DFT results

Within r2SCAN+rVV10, Al(110) (Fm-3m) on a Ba3As14(010) (P2_1/c) substrate (remark: this method failed a lab check: work of separation) is found to have a work of separation of 0.797 J/m2. Within r2SCAN+rVV10, Pna21 BiInO3(110) on Pnma CsPbBr3(010) is found to have a work of separation of 0.798 J/m2, a minimum distance across the interface d_min of 2.32 angstrom and a potential step due to the interface dipole of -2.23 eV. LaOF(001) (P4/nmm) on a RuSe2(100) (Pa-3) substrate was studied in r2SCAN+rVV10, where its work of separation equals 1.23 J/m2, its minimum distance across the interface d_min equals 2.18 angstrom and its potential step due to the interface dipole equals -0.400 eV. Within r2SCAN+rVV10, LaInO3(110) (Pnma) on a BaMg2As2(0001) (P-3m1) substrate is found to have a work of separation of 1.42 J/m2, a minimum distance across the interface d_min of 1.92 angstrom and a potential step due to the interface dipole of 0.341 eV. ZnSnAs2(110) (I-42d) on a Cs2PtCl6(110) (Fm-3m) substrate was studied in r2SCAN+rVV10, where its work of separation equals 0.229 J/m2, its minimum distance across the interface d_min equals 2.45 angstrom and its potential step due to the interface dipole equals -0.653 eV. Within r2SCAN+rVV10, C2/m Ni3Sn4(100) on Im-3m Ta(100) is found to have a work of separation of 4.03 J/m2, a minimum distance across the interface d_min of 2.44 angstrom and a contact potential difference V_CPD of 0.401 eV. Within r2SCAN+rVV10, Cmcm VB(010) on R-3m Ge4As2Te7(0001) (remark: this method failed a lab check: work of separation) is found to have a work of separation of 2.89 J/m2. PbF2(110) (Fm-3m) on an InP(110) (F-43m) substrate was studied in r2SCAN+rVV10, where its work of separation equals 0.830 J/m2, its minimum distance across the interface d_min equals 2.13 angstrom and its potential step due to the interface dipole equals -0.931 eV.